DFT results

We ran rev-vdW-DF2 on CH2 adsorbed on O-precovered Mo(110) with 10.7 O atoms per nm² (in-plane cell area 1.12 nm²) (remark: the layer has a lower arrangement that the search missed) and found that its closest C(ads)–Mo(surf) contact is 2.19 angstrom and its longest C-H bond length in the adsorbate is 1.12 angstrom.